Calculations on Co8Fe3Ni2 (C2/m) with DFT (PBEsol) yield a theoretical electronic band gap of 0.00 eV. With hybrid DFT (HSE06), we obtain for a film, in (100) orientation, of ordered Mg0.25Zn0.75O (thickness of about 11 Å, with substitution of the outermost Zn by Cu) (remark: doubtful) a theoretical electronic band gap of 0.46 eV. With HISS, we obtain for a (100)-oriented surface of CNaNpO5 (Pmn21) (t_film = 7.3 Å) a theoretical electronic band gap of 0.59 eV. With HISS+SOC, we obtain for the (110) surface of TiNbPdZn (P4mm) (4.0 Å film) a theoretical electronic band gap of 0.00 eV. With HSE12s, we obtain for ordered Sc2LiAl1.5Ga0.5 (Amm2) a theoretical electronic band gap of 0.00 eV. Calculations on a (11-20)-oriented surface of Au2KTe2Tl (P-3m1) (t_film = 4.7 Å) with DFT (PBEsol) yield a theoretical electronic band gap of 0.36 eV. With HSE12s, we obtain for the (010) surface of PbCd2SeTe2 (Cm) (11.3 Å film) a theoretical electronic band gap of 1.91 eV. With GW (G0W0 from HSE06), we obtain for FePdSb2Ti2 (I-42d) a theoretical electronic band gap of 0.92 eV. Calculations on the (100) surface of Hf2WSi2 (P4/mbm) (6.6 Å film) with MS-PBEl yield a theoretical electronic band gap of 0.00 eV. With DFT (LDA), we obtain for RuSe2Zr6 (P-62m) a theoretical electronic band gap of 0.00 eV. Calculations on a (11-20)-oriented surface of ordered Mg0.5Hg0.5I (R-3m) (t_film = 12.3 Å) with DFT (r2SCAN) yield a theoretical electronic band gap of 1.83 eV. With DFT (r2SCAN), we obtain for AuPt3 (P4/mmm) a theoretical electronic band gap of 0.00 eV. Calculations on the (100) surface of Co3Pt (I4/mmm) (5.4 Å film) with HSEsol yield a theoretical electronic band gap of 0.00 eV. With hybrid DFT (HSE06), we obtain for rock-salt NdP a theoretical electronic band gap of 0.00 eV. With MS-B86bl, we obtain for a (001)-oriented surface of IrNi (I41/amd) (t_film = 7.5 Å) a theoretical electronic band gap of 0.00 eV. Calculations on a (100)-oriented surface of Pd3Sn (I4/mmm) (t_film = 8.1 Å) with hybrid DFT (HSE06) yield a theoretical electronic band gap of 0.00 eV. With vdW-DF-cx, we obtain for LuWN3 (R3c) a theoretical electronic band gap of 1.61 eV. Calculations on the (100) surface of Zr2AuC (Cmcm) (8.1 Å film) with AM05 yield a theoretical electronic band gap of 0.00 eV. Calculations on C2NbV2 (R-3m) with DFT (PBEsol) yield a theoretical electronic band gap of 0.00 eV. With DFT (PBEsol), we obtain for Br4Cl2PdRb2 (I4/mmm) a theoretical electronic band gap of 0.31 eV. With DFT (PBEsol), we obtain for a (110)-oriented surface of Pt2ScSi (Cmcm) (t_film = 3.4 Å) a theoretical electronic band gap of 0.00 eV. Calculations on a (110)-oriented surface of Au3BiMg2 (P4/mmm) (t_film = 7.1 Å) with HSE12s yield a theoretical electronic band gap of 0.00 eV. With vdW-DF, we obtain for Ir2Rh (P-3m1) a theoretical electronic band gap of 0.00 eV. With hybrid DFT (HSE06), we obtain for Pd2Ni2AgIn5 (P3m1) a theoretical electronic band gap of 0.00 eV.